With r²SCAN, we obtain for the (0 1 0) face of InGa₂Al₂Sb₅ [Cm] (8.8 Å thick layer) an electron affinity χ of 3.9 eV.